Simulation summary

crystal; case; theory; remark; energy of the highest point on the proposed path relative to the adsorbed reactant [eV]
O3* → O2* + O* on Ru(10-15) precovered with 8.9 O/nm²; 1.35 nm² cell; RPBE//rev-vdW-DF2; "an adsorbed state may be short-lived; it may split as it lands; the layer rearranges into a higher form than its reference, and a lower one may exist; the search may have missed a lower arrangement of the layer; the barrier may be far too high, as the top wasn't joined to the reactant; no saddle, as the path falls straight to the products"; 0.44